Calculated properties

With G0W0 from HSE06 (with r2SCAN's spin-orbit coupling added), we obtain for InGaS3 (space group R3m, rhombohedral) (start: HSE06) a least direct gap by G0W0 from HSE06 with spin-orbit coupling of 2.46 eV and an excess of the least direct gap over the band gap by G0W0 from HSE06 with spin-orbit coupling of 0.02 eV. With G0W0 from HSE06 (with r2SCAN's spin-orbit coupling added), we obtain for NaTlO (space group P2_1/m, monoclinic) (start: HSE06) a least direct gap by G0W0 from HSE06 with spin-orbit coupling of 3.18 eV and an excess of the least direct gap over the band gap by G0W0 from HSE06 with spin-orbit coupling of 0.81 eV.